Calculated properties

transition-state theory on rev-vdW-DF2//r²SCAN+rVV10 predicts that the reaction O-H* + TaCl5 → O-TaCl4* + HCl on amorphous SiO2 with 4.1 OH per 100 Å² of surface (1.45 nm² supercell, gas pressure 10 Pa) (remark: this method missed its lab check on sticking probabilities; a lower path may exist; one patch of a glass that a learned potential made; the saddle may be that of another motion; the slab has a lower form) has a lg(r_net / s⁻¹) per site, competing pathways excluded, T = 150 °C of 4.0, a lg(r_net / s⁻¹) per site, competing pathways excluded, T = 250 °C of 3.7, a lg(r_net / s⁻¹) per site, competing pathways excluded, T = 350 °C of 3.4 and a lg(r_net / s⁻¹) per site, competing pathways excluded, T = 450 °C of 3.1.